Computed values

formula & case & functional & remark & log10(equilibrium coverage) of the molecularly adsorbed species at 250 °C, as a fraction of sites and with reactions neglected \\
\hline
methylated amorphous SiO2 (a model of SiOCH), with 2.8 Si-CH3 and 1.4 OH per nm² & (2,4-dimethylpentadienyl)(ethylcyclopentadienyl)ruthenium adsorbed on a full inhibitor layer of acetic acid (bound by AcOH + OH* → C2H3O2* + H2O; 0.7 per nm²), 1.45 nm² cell, gas at 10 Pa & transition-state theory on ωB97M-V//r2SCAN+rVV10 & not checked against measurements; one patch of a glass that a learned potential made; the slab may have a lower form; with estimated vibrations & -8.4 \\